Computed values

1L CuYP2S6 (CuInP2S6 prototype), up-polarized, optimized from a polar initial structure by r²SCAN+rVV10 (remark: not checked against measurements; another form is lower than the polar one) => thickness between the outermost atomic planes 3.40 Å, out-of-plane polarization P_2D (positive upward) 4.3 pC/m, change in electrostatic potential from the vacuum below to the vacuum above 0.486 V